First-principles data

Substitutional Zn on the Si site in spinel Mg2SiO4 (on 1 of 8 sublattice sites) was studied in r2SCAN, where its substitution energy equals 9.04 eV.